DFT results

HSE run on TaIrO4 in C2/m, (100) surface, 11.9 Å film finished: average nearest-neighbor distance ⟨dNN⟩ = 1.930 Å, geometric slab thickness excluding atomic radii = 10.70 Å, shortest nearest-neighbor distance = 1.780 Å
HISS run on Li2ZrF6 in P-31m, (11-20) facet, d_slab = 10.0 Å finished: theoretical bandgap energy = 9.2 eV
PET-OMat-S (machine-learned potential) run on Ti4BiN2S in P-6m2, neutral titanium vacancy (V_Ti) (site 2 of 2), vs. pure elements, 32 atoms/cell finished: formation energy = 1.5 eV
r²SCAN run on TlHBr2 in I4/mcm finished: theoretical bandgap energy = 2.8 eV